When MgHf2 (R-3m) is calculated with DFT-PBEsol, the D(E) averaged from about 0.4 eV below to about 0.4 eV above EF is 0.654 states/eV per atom, the Hill-averaged shear modulus GH is 53.70 GPa, the modulus of elasticity (Hill average) is 132.0 GPa, the second-order elastic constant C11 is 160.6 GPa, the second-order elastic constant C12 is 52.49 GPa and the second-order elastic constant C13 is 35.86 GPa.
When CoNiFeCu (Pmn21) (2/2 superlattice) is calculated with DFT-PBEsol, the D(E) averaged from about 0.4 eV below to about 0.4 eV above EF is 0.941 states/eV per atom, the spin polarization near the Fermi level is -53.74 % and the max. atomic spin moment ms is 2.498 μ_B.
We ran DFT-r2SCAN on NbCoGe (Pnma) and found that its D(E) averaged from about 0.4 eV below to about 0.4 eV above EF is 0.540 states/eV per atom.
When Ti6GeSb (Amm2) (1/1 superlattice) is calculated with DFT-r2SCAN, the D(E) averaged from about 0.4 eV below to about 0.4 eV above EF is 0.910 states/eV per atom.
We ran DFT-r2SCAN on CaRhO (P42/mmc) and found that its D(E) averaged from about 0.4 eV below to about 0.4 eV above EF is 0.650 states/eV per atom.
When Au2In3 (P-3m1) is calculated with LAK, the D(E) averaged from about 0.4 eV below to about 0.4 eV above EF is 0.348 states/eV per atom.
When Co2PtGa3 (P4/mmm) is calculated with r²SCAN-L, the D(E) averaged from about 0.4 eV below to about 0.4 eV above EF is 0.402 states/eV per atom.
We ran DFT (LDA) on La2Lu2SiGeO (I4mm) (1/1 superlattice) and found that its D(E) averaged from about 0.4 eV below to about 0.4 eV above EF is 0.751 states/eV per atom.
We ran DFT (LDA) on MnVFeSi (F-43m) (1/1 superlattice) (remark: not the ground state) and found that its D(E) averaged from about 0.4 eV below to about 0.4 eV above EF is 1.021 states/eV per atom, its spin polarization near the Fermi level is 3.06 % and its max. atomic spin moment ms is 1.810 μ_B.
We ran DFT-PBEsol on Fe2KSe2 (I4/mmm) and found that its D(E) averaged from about 0.4 eV below to about 0.4 eV above EF is 0.635 states/eV per atom, its spin polarization near the Fermi level is 19.46 % and its max. atomic spin moment ms is 2.716 μ_B.
When MgCdTeSe (P4/mmm) (1/1 superlattice) is calculated with DFT-r2SCAN, the D(E) averaged from about 0.4 eV below to about 0.4 eV above EF is 0.163 states/eV per atom.
We ran MS0 on Zr2Ta2FeCo (P4212) (1/1 superlattice) and found that its D(E) averaged from about 0.4 eV below to about 0.4 eV above EF is 1.070 states/eV per atom.